Q: What does r2SCAN give for Sc$_2$ZnGa$_8$ (space group P4/mmm)?
A: The EFG V$_{zz}$ (Sc) is 0.00 ×10²¹ V/m², the EFG V$_{zz}$ (Zn) is 1.67 ×10²¹ V/m², the Zn-site field-gradient asymmetry parameter is 0.00, the modulus of the zinc nuclear quadrupole coupling e²Qq/h is 4.91 MHz and the highest Zn NQR frequency is 1.47 MHz.

Q: What does r2SCAN+rVV10 give for FeAlH3 (space group Cmcm)?
A: The average Bader charge of Fe is -1.08 e, the average Bader charge of Al is 2.19 e and the average Bader charge of H is -0.37 e.